| crystal | space group | case | method | remark | volume [Å³ per atom] |
|---|---|---|---|---|---|
| ZrTaMo2S8 | Pmm2 | ε_biax = +2% in the (010) plane | GFN1-xTB (tight binding) | doubtful: it relaxed to a cell whose proportions differ from the given one's by over 8% | 18.8 |
| Cs4Ag2PBi | Amm2 | - | MS0 | - | 40.4 |
| 1T-HfTe2 | P-3m1 | - | DFT-LDA | - | 27.4 |
| TiPt2SSe5 | Cm | - | rev-vdW-DF2 | - | 21.1 |